titanium platinum germanide Ti2Pt9Ge (space group P4/mmm), gold replacing platinum (site 1 of 4), 1 of 18 replaced / HSE06 / electronic density of states near the Fermi level (within about 0.4 eV): 0.306 states/eV per atom
copper silicide Cu4Si (space group I4/m) / r2SCAN / electronic density of states near the Fermi level (within about 0.4 eV): 0.243 states/eV per atom
Ni-Bi compound NiBi2 (space group Pa-3) / HISS / electronic density of states near the Fermi level (within about 0.4 eV): 0.374 states/eV per atom
gold indium tin antimonide Au4In2SnSb (space group I4/mmm), lead replacing tin, 1 of 4 replaced / r²SCAN+SOC / electronic density of states near the Fermi level (within about 0.4 eV): 0.394 states/eV per atom
Nb-Co-Al compound NbCoAl (space group Amm2), neutral aluminum on the cobalt site (site 2 of 3), supercell size: 36 atoms / r2SCAN / electronic density of states near the Fermi level (within about 0.4 eV): 0.812 states/eV per atom
Sr-Pt-In compound SrPtIn (space group P31m) / r2SCAN / electronic density of states near the Fermi level (within about 0.4 eV): 0.474 states/eV per atom
La-Co-Al compound LaCoAl (space group Pbcm), iridium replacing cobalt, 1 of 8 replaced / r2SCAN / electronic density of states near the Fermi level (within about 0.4 eV): 0.681 states/eV per atom
palladium tin fluoride PdSnF6 (space group P-31c), bismuth replacing palladium, doped with 25% bismuth / optPBE-vdW (remark: doubtful: the average over energy may be far from the value at the Fermi level itself, and can even change the other way) / electronic density of states near the Fermi level (within about 0.4 eV): 0.482 states/eV per atom
zirconium niobium nitride ZrNbN2 (space group P63mc), neutral hydrogen in an interstitial position, supercell size: 32 atoms / HSEsol / electronic density of states near the Fermi level (within about 0.4 eV): 0.279 states/eV per atom
Ir-Ga-Al compound IrGa4Al (space group I4/mcm), silver replacing iridium, doped with 25% silver / rev-vdW-DF2 (remark: doubtful: the k-mesh, or the interpolation on it, may be too coarse) / electronic density of states near the Fermi level (within about 0.4 eV): 0.327 states/eV per atom
YbRh6P4 (space group P3), Se substituting for P (9-fold site), 1 in 12 / r2SCAN (remark: doubtful) / electronic density of states near the Fermi level (within about 0.4 eV): 1.676 states/eV per atom
W2P3 (space group C2/m), S substituting for P (site 1 of 3), 1 in 18 / r2SCAN / electronic density of states near the Fermi level (within about 0.4 eV): 0.333 states/eV per atom